PBE run on ordered K0.5Li0.5NbO3 (space group R3, no. 146) (remark: doubtful) finished: hole mass (harmonic mean over directions) = 2.971 m_e
PBE run on ordered Sn0.5Si0.5O2 (space group Cc, no. 9), uniaxial strain ε = -1% along [100] (remark: doubtful) finished: hole mass (harmonic mean over directions) = 5.715 m_e
LDA run on Sn4SSeTe2, sheet finished: hole mass (harmonic mean over directions) = 0.338 m_e
PBE+D3 run on Zn2SSe (space group P3m1) finished: hole mass (harmonic mean over directions) = 0.345 m_e
optB88-vdW run on Cl2CsIn (space group Cmcm, no. 63) finished: hole mass (harmonic mean over directions) = 0.742 m_e
rSCAN run on B2N4ScY (space group Cm, no. 8) (remark: doubtful) finished: hole mass (harmonic mean over directions) = 1.240 m_e
PBEsol run on I2Li4O (space group I4/mmm, no. 139) (remark: doubtful) finished: hole mass (harmonic mean over directions) = 0.762 m_e
RPBE run on ordered Ge0.25Si0.75 (space group Cm, no. 8), uniaxial strain ε = -2% along [001] finished: hole mass (harmonic mean over directions) = 0.269 m_e